First-principles data

r²SCAN gives CaNiSn [P4/nmm] (+1% [001] uniaxial strain) a volume of 23 Å³ per atom. HSE predicts that ordered RbMg<sub>0.5</sub>Cd<sub>0.5</sub>F<sub>3</sub> [Fm-3m] (under biaxial strain of -1% in the (001) plane) has a volume of 15 Å³ per atom.